Within LAK, rhombohedral ordered RuGe0.75Si0.25 in R3, rhombohedral (remark: doubtful: the gap is so narrow that the bands may be inverted) is found to have a hole mass (harmonic mean over directions) of 1.197 m_e.
rhombohedral C2 Si1 Zr1 in R3m, rhombohedral was studied in PBEsol, where its hole mass (harmonic mean over directions) equals 0.767 m_e.
SnGeSi2O8 in P3 (at 4 GPa) was studied in r2SCAN+D3(BJ) (remark: doubtful), where its hole mass (harmonic mean over directions) equals 1.551 m_e.
monoclinic Cd6 S3 Se2 Te1 in Cm, monoclinic (-1% [100] uniaxial strain) was studied in LDA (remark: doubtful: the gap is so narrow that the bands may be inverted), where its hole mass (harmonic mean over directions) equals 0.162 m_e.
Within PBE+D3(BJ), monoclinic Cl6 Pb1 Si1 in C2, monoclinic (+1.2% [100] uniaxial strain) is found to have a hole mass (harmonic mean over directions) of 2.232 m_e, an energy relative to the unstrained cell of 0.120 meV/atom and a uniaxial stress, positive in tension of 0.180 GPa.
HfSnTi2O8 in P2 was studied in LDA (remark: doubtful), where its hole mass (harmonic mean over directions) equals 2.585 m_e.
Within LDA, tetragonal Al1 Nb1 O6 Pb2 in P4/mmm, tetragonal (under biaxial strain of +0.5% in the (001) plane) is found to have a hole mass (harmonic mean over directions) of 0.414 m_e, an energy relative to the unstrained cell of 0.605 meV/atom and a mean in-plane stress, positive in tension of 1.909 GPa.
Within PBE, Lu2ScInN4 in R3m is found to have a hole mass (harmonic mean over directions) of 0.413 m_e.
monoclinic Al1 Ga3 In1 N5 in Cm, monoclinic was studied in r2SCAN, where its hole mass (harmonic mean over directions) equals 0.593 m_e.
α-quartz SiO2 was studied in r2SCAN (remark: doubtful: the differences between the cells may be largely numerical noise or rounding), where its hole mass (harmonic mean over directions) equals 3.266 m_e.
orthorhombic Al3 B5 N8 in Pmm2, orthorhombic (P = 3 GPa) was studied in r2SCAN (remark: doubtful), where its hole mass (harmonic mean over directions) equals 1.102 m_e.
monoclinic ordered Ge0.25Si0.75O2 in C2/m, monoclinic was studied in PBE, where its hole mass (harmonic mean over directions) equals 1.316 m_e.
Within PBE, tetragonal O6 Sr2 Ti1 Zr1 in P4/mcc, tetragonal (remark: doubtful) is found to have a hole mass (harmonic mean over directions) of 2.173 m_e.
Within WC, zinc-blende Si0.5Sn0.5 is found to have a hole mass (harmonic mean over directions) of 0.081 m_e.
Within PBEsol, tetragonal H1 Li4 N1 in I4_1/a, tetragonal is found to have a hole mass (harmonic mean over directions) of 2.448 m_e.
trigonal ordered Sn0.5Si0.5C in P3m1, trigonal (-2% [0001] uniaxial strain) was studied in PW91, where its hole mass (harmonic mean over directions) equals 0.548 m_e.